## NH/Ir(100)
optB88-vdW//rev-vdW-DF2 results
remark: the same calculation in rev-vdW-DF2 missed its lab check
formation energy referenced to gas-phase NH3 and H2: -0.24 eV

## C on Si's site near the interface of SiO2 on the polar faces of 4H-SiC (model 3), 4.1 Å into the amorphous SiO2 from interface 1, the Si face, (0001), of 4H-SiC against SiO2, at a site bonded to 4 O, Fermi level at the VBM of 4H-SiC, against graphite and Si
HISS results
remark: one site in one model; not checked against measurements
ΔHf (q = +1): 6.93 eV

## SiH2I adsorbed on the Si-terminated NbSi2(10-12) surface precovered with 13.7 Si atoms/nm², in-plane cell area 1.53 nm²
RPBE//rev-vdW-DF2 results
remark: the same calculation in rev-vdW-DF2 missed its lab check on clean surfaces; the layer has a lower arrangement that the search missed
E_form (ref. SiH4(g), HI(g), H2(g)): -0.92 eV

## a-Ga-Zn-O (Ga:Zn = 1:2) containing an O_i defect, at a site where it rests at charge 0 as a peroxide ion, with O bonded to Ga at 1.97 Å, Zn at 2.29 Å, and O bonded to Zn at 2.05 Å, Ga at 2.11 Å, Zn at 2.21 Å, Fermi level at the conduction band minimum, against ½O2
r2SCAN results
remark: a learned potential made the glass; not checked against measurements, and a related check on crystals missed; a single hole may be bound too weakly; one site in one model
charged-state formation energy (q = -1): -0.36 eV

## NH2NH on PF3-precovered Rh(111) (3.0 PF3/nm²), in-plane cell area 1.01 nm²
optB88-vdW//rev-vdW-DF2 results
remark: the same calculation in rev-vdW-DF2 missed its lab check on clean surfaces
formation energy referenced to gas-phase NH3 and H2: 0.31 eV
adsorption energy penalty vs. the clean surface (positive = weaker binding): -0.16 eV

## atomic O adsorbed on Ru/Si-terminated CsCl-type RuSi(110) precovered with 10.3 O per nm², 0.97 nm² cell
optB88-vdW//rev-vdW-DF2 results
remark: the same calculation in rev-vdW-DF2 missed its lab check on clean surfaces; the surface itself rearranges; the layer rearranges into a lower form than its reference; may include a further rebuilding of the surface
formation energy referenced to gas-phase H2O and H2: -0.65 eV
adsorption energy penalty vs. the clean surface (positive = weaker binding): -0.32 eV

## H interstitial near the Si3N4–Si(111) interface, d = 5.8 Å into Si, interface 1, q = +1: bonded to 2 Si, q = -1: bonded to 1 Si, EF at VBM of Si, referenced to H2 molecules
HSE06 results
remark: one site in one model; not checked against measurements
ΔHf (q = +1): 0.72 eV
ΔHf (q = 0): 1.63 eV
ΔHf (q = -1): 2.39 eV

## NH2 adsorbed on Ru(10-15) precovered with 1.2 dmpd per nm², 1.69 nm² cell, dmpd: 2,4-dimethylpentadienyl
rev-vdW-DF2 results
remark: this method missed its lab check on clean surfaces
formation energy referenced to gas-phase NH3 and H2: -1.09 eV

## CH3CH(CH3)NCHCHNC(CH3)CH3/NiSi(010) (Ni/Si-terminated, axis convention b < a < c)
RPBE//rev-vdW-DF2 results
remark: the same calculation in rev-vdW-DF2 missed its lab check; may include a sideways shift of the top layer, which this method favours
E_form (ref. CH4(g), NH3(g), H2(g)): 8.96 eV

## CHCHCHCHCH adsorbed on Al-terminated NiAl(100)
rev-vdW-DF2 results
remark: this method missed its lab check
formation energy referenced to gas-phase CH4 and H2: 3.85 eV

## an As vacancy near the interface of Al2O3 on In0.5Ga0.5As(110), 3.1 Å into the In0.5Ga0.5As from interface 1, the upper (110) face of In0.5Ga0.5As against Al2O3, at a site bonded to 2 Ga + 2 In, Fermi level at the VBM of In0.5Ga0.5As, against grey As
r2SCAN results
remark: one site in one model; not converged with the cell's size; not checked against measurements
ΔHf (q = +1): 1.74 eV

## Ge on Si's site near the interface of SiO2 on Si0.75Ge0.25(001) strained to Si, 1.2 Å into the amorphous SiO2 from interface 1, at a site bonded to 4 O, Fermi level at the VBM of Si0.75Ge0.25, against Ge and Si
HISS results
remark: one site in one model; not checked against measurements
ΔHf (q = 0): 3.88 eV

## interstitial hydrogen close to the interface of o-HfO2(100) with amorphous SiO2, 6.1 Å into the orthorhombic HfO2 from interface 2, bonded to 1 O at charge +1, bonded to 2 Hf at charge -1, Fermi level at the VBM of orthorhombic HfO2, against H2 molecules
HSE06 results
remark: one site in one model; the H stays a proton, with its electrons on the stack's own atoms; not checked against measurements
ΔHf (q = 0): 2.79 eV

## near-interface H interstitial at Al2SiO5 on GaN(0001), 2.5 Å into the amorphous Al2SiO5 from interface 1, the Ga face, (0001), of GaN against Al2SiO5, bonded to 1 O at charge +1, bonded to 1 Al + 1 Si at charge -1, Fermi level at the VBM of GaN, against H2 molecules
r2SCAN results
remark: one site in one model; includes a wider rearrangement of the stack; not checked against measurements
ΔHf (q = -1): 3.14 eV

## Cu(CF3C(O)CC(CF3)O) adsorbed on Al/Cu-terminated η2-CuAl(001) (axes b < c < a)
r2SCAN+rVV10//rev-vdW-DF2 results
remark: the same calculation in rev-vdW-DF2 missed its lab check
E_form (ref. Cu(s), H2O(g), CH4(g), HF(g), H2(g)): 9.22 eV

## O interstitial near the amorphous HfO2/amorphous In2O3 interface, located 1.4 Å from interface 1 within a-In2O3, at q = +2 bonded to 2 In + 1 O, at q = -2 bonded to 4 In, EF at the amorphous In2O3 VBM, vs molecular O2
HISS results
remark: one site in one model; its depth differs with its charge; not checked against measurements
ΔHf (q = +1): -0.77 eV

## a-Ga-Zn-O (Ga:Zn = 2:1) containing an O_i defect, at a site where it rests at charge 0 as a peroxide ion, with O bonded to Ga at 1.95 Å, Zn at 2.03 Å, Ga at 2.03 Å, and O bonded to Ga at 1.99 Å, Zn at 2.22 Å, Fermi level at the conduction band minimum, against ½O2
r2SCAN results
remark: a learned potential made the glass; not checked against measurements, and a related check on crystals missed; a single hole may be bound too weakly; one site in one model; a lower form of another sort isn't counted; the holes would rather be in the valence band
charged-state formation energy (q = -1): 0.21 eV

## Mo(CH3C(CH2)(CH3)N)((CH3)3CN) adsorbed on Si-terminated Mo5Si3(110)
optB88-vdW//rev-vdW-DF2 results
remark: the same calculation in rev-vdW-DF2 missed its lab check
formation energy taking Mo(s), CH4(g), NH3(g) and H2(g) as the reference states: 4.04 eV

## interstitial O near the interface of amorphous SiO2 on amorphous InGaZnO4, 3.7 Å into the amorphous InGaZnO4 from interface 1, bonded to 1 O at charge +2, bonded to 2 Ga + 1 In at charge -2, Fermi level at the VBM of amorphous InGaZnO4, against O2 molecules
HISS results
remark: one site in one model; includes a wider rearrangement of the stack; its depth differs with its charge; not checked against measurements
ΔHf (q = +1): -0.50 eV

## Ru(CH2C(CH)CH2) adsorbate on the RuAl(110) slab with a terminating layer of Al and Ru
optB88-vdW//rev-vdW-DF2 results
remark: the same calculation in rev-vdW-DF2 missed its lab check
ΔEf (vs. Ru(s), CH4(g), H2(g)): 4.39 eV